Computed values

Task: estimate the r2SCAN with HSE06 band edges result for La on Si's site in ZrSiO4 [I41/amd] (in the growth that favours it most, with chemical potentials relative to the elements of -8.22 eV for La and -7.11 eV for Si) (remark: not converged with the cell's size; an unsure finite-size correction; not checked against measurements).
Answer: defect formation energy ΔH$_D$,q (q = +3, E$_F$ = E$_V$) 3.21 eV

Q: What does LC-ωPBE-D3(BJ)/SMD//B3LYP-D4 give for the aqueous cleavage of the Si-N bond of SiF3-N(SiH3)2 (a cluster model of silicon nitride) by HF with H3O⁺ (3 further explicit waters, etchant at 1 mol/L, its parts already together, associative path) (remark: this method missed its lab check)?
A: The free energy of the pre-reaction complex with respect to the isolated reactants at 25 °C is 35.6 kJ/mol, the ΔG at 25 °C from the separated reactants to the first transition state (Si–F bond formation with hydrogen transfer) is 50.5 kJ/mol, the free-energy difference at 25 °C (first intermediate, an adduct, minus separated reactants) is 38.4 kJ/mol, the G(TS2) − G(separated reactants) for H transfer at 25 °C is 39.1 kJ/mol, the free energy of intermediate 2 (an adduct) with respect to the isolated reactants at 25 °C is 2.4 kJ/mol and the Gibbs free energy of TS3 (Si-N bond cleavage) relative to the separated reactants at 25 °C is 20.2 kJ/mol.

Task: estimate the LAK on r2SCAN geometries result for a Zn atom (bonded to 4 O at 1.97 to 2.06 Å) in amorphous InGaZnO$_4$ cooled from the melt at 3 K/ps (no defects, quench #4) (remark: such values missed their lab check; a learned potential made the glass).
Answer: nuclear quadrupole coupling constant C_Q of ⁶⁷Zn 25.5 MHz

Q: What does transition-state theory on optB88-vdW//r2SCAN+rVV10 (no better than guessing on published processes) give for the initial uptake of HfCl4 with no inhibitor on bare Cu(111) vs. a-Ta$_2$O$_5$ (4.7 OH/nm²) (precursor pressure of 10 Pa) (remark: r2SCAN+rVV10 missed its lab check on sticking probabilities; first steps on ideal surfaces, not a film's selectivity; one patch of a glass that a learned potential made; the limits are for a further step that takes 1 s or no time; the slab has a lower form; this approach missed its lab check on selectivity; uptake on Ta2O5 may be too high)?
A: The lower limit of log10 of the uptake-rate ratio Cu(111)/Ta$_2$O$_5$ at 150 °C is -8.1, the lower limit of log10 of the uptake-rate ratio Cu(111)/Ta$_2$O$_5$ at 250 °C is -9.6, the lower limit of log10 of the uptake-rate ratio Cu(111)/Ta$_2$O$_5$ at 350 °C is -10.6, the upper estimate of log10 of the uptake rate on Cu(111) relative to Ta$_2$O$_5$ at 150 °C is 0.0, the upper estimate of log10 of the uptake rate on Cu(111) relative to Ta$_2$O$_5$ at 250 °C is 0.0 and the upper estimate of log10 of the uptake rate on Cu(111) relative to Ta$_2$O$_5$ at 350 °C is 0.0.